[TM] La4Zn2Al (space group R-3m) (remark: doubtful: it includes the strain energy of another functional's geometry): ΔHf = -0.17 eV/atom
[DFT (r2SCAN)] Ti2CdAu (space group Pmm2), 3 + 3 superlattice: ΔHf = -0.25 eV/atom
[optPBE-vdW] Bi2Se2ICl (space group P3m1), 1 + 1 superlattice: ΔHf = -0.68 eV/atom
[PET-MAD-S 1.6 (machine-learned potential)] tetragonal Hf₂Ge (space group #140): ΔHf = -0.72 eV/atom
[DFT (r2SCAN)] orthorhombic Ru₂Pt₅Pd₅ (space group #47), superlattice, 1/1 stacking: ΔHf = 0.05 eV/atom
[vdW-DF-cx] orthorhombic AlAuPt (space group #65), superlattice, 1/1 stacking: ΔHf = -0.57 eV/atom
[MACE-MPA-0 (machine-learned potential)] tetragonal RuNb₅Ge₂ (space group #115): ΔHf = -0.32 eV/atom
[BLYP] tetragonal GaAlRe₂Si₂ (space group #99), superlattice, 1/1 stacking: ΔHf = -0.18 eV/atom
[r2SCAN+SOC] orthorhombic Pt₃Al₃Nb₂ (space group #47), superlattice, 1/1 stacking (remark: doubtful: it includes the strain energy of another functional's geometry): ΔHf = -0.63 eV/atom
[vdW-DF3-opt2] tetragonal Pd₂Pt₂SiGe (space group #99), superlattice, 1/1 stacking (remark: doubtful: it includes the strain energy of another functional's geometry): ΔHf = -0.53 eV/atom
[SevenNet-l3i5 (machine-learned potential)] Ni₂AsSe₂, 2D slab (remark: doubtful: it includes the strain energy of another functional's geometry): ΔHf = -0.29 eV/atom
[DFT (PBEsol)] monoclinic Pt₄Zr₄SiGe₃ (space group #6): ΔHf = -1.11 eV/atom
[BEEF-vdW] tetragonal NiAu₂Li₂ (space group #123), superlattice, 1/1 stacking (remark: doubtful: it includes the strain energy of another functional's geometry): ΔHf = -0.23 eV/atom
[PBEsol+D3(BJ)] BaCaZn2Bi2H2 (space group Pm), 1 + 1 superlattice (remark: doubtful: it includes the strain energy of another functional's geometry): ΔHf = -0.52 eV/atom
[MS2] trigonal PtTaSe₄ (space group #164), superlattice, 1/1 stacking (remark: doubtful: it includes the strain energy of another functional's geometry): ΔHf = -0.55 eV/atom
[DFT (PBEsol)] tetragonal AuHf₃ (space group #123): ΔHf = -0.32 eV/atom